{"formula": "cluster of 4 W atoms on the bare IrO2(110) surface", "case": "energetically preferred flat adsorption geometry", "xc": "r²SCAN+rVV10", "remark": "the thin slab distorts", "closest W···W contact within the cluster [Å]": 2.33, "shortest bond length to surface O [Å]": 1.93, "net atomic charge summed over the cluster, Bader method [e]": 3.76, "ms of the cluster (Hirshfeld, net) [μ_B]": 1.8, "adhesion energy relative to the free cluster frozen in its supported geometry (positive = bound) [eV]": 17.55}